1. gas-phase TS connecting the reactants WF6 and Si(CH3)(OSiH3)3 with the products W(CH3)F5 and SiF(OSiH3)3, singlet path; second reactant: a molecular model of a methyl; surface modeled: a low-k organosilicate: ωB97X-D3(BJ) W···F separation in the bond undergoing cleavage 2.04 angstrom, W-F Mayer bond order (breaking bond) 0.55, Si···C separation in the bond undergoing cleavage 2.09 angstrom, Si-C Mayer bond order (breaking bond) 0.56, length of the forming W–C bond 2.37 angstrom, Mayer bond order of the forming W-C bond 0.61
2. (0001) face of graphite, one impact of a neutral 5 eV Ar atom, incident at 45° from the normal, on a line that passes 1.47 Å from C at the top and 0.92 Å from C at the top, slab at 0 K, at the moment of the greatest force on the projectile: RPBE on r2SCAN geometries (remark: not checked against measurements; one trajectory, not a mean) potential energy referenced to the undisturbed surface and a distant projectile 2.13 eV
3. β-Si3N4(0001) with 6.0 NH2 and 6.0 NH per nm², N atom (in C6H19HfN4; bonded to 2 H and N; accepting an H bond from N) of the adsorbed product of the step N-Hf(NEtMe)3* + N2H4 → N-Hf(NEtMe)2(NHNH2)* + HNEtMe (earlier: Hf(NEtMe)4 binds at N-H and loses NEtMe as HNEtMe), coverage 0.67 per nm²: r2SCAN ΔSCF on r2SCAN+rVV10 geometries (remark: its lab check passed, but had no case like this; the product may have lower forms) N 1s binding energy (referenced to the vacuum level of the adsorbate-free surface, calibrated to one measured line) 403.84 eV, binding energy offset of the nitrogen 1s photoemission peak from the substrate's own peak 3.42 eV, ΔBE_initial(N 1s) vs. substrate peak 2.32 eV, relaxation contribution to the N 1s chemical shift with respect to the substrate peak 1.10 eV
4. a-SiO2 (4.1 OH/nm²), reaction C2H6ClOSi* + H* → C2H7ClOSi at a full inhibitor layer of dichlorodimethylsilane (bound by SiMe2Cl2 + H* → SiC2H6Cl* + HCl; 2.8 per nm²), 1.45 nm² cell: r2SCAN+rVV10 (remark: this method missed its lab check on layers' densities and losses; one patch of a glass that a learned potential made; the slab has a lower form) activation energy E_a 1.94 eV, reaction energy with products adsorbed 1.87 eV, reaction energy ΔE, products fully separated 2.51 eV, E_des of the gaseous product 0.64 eV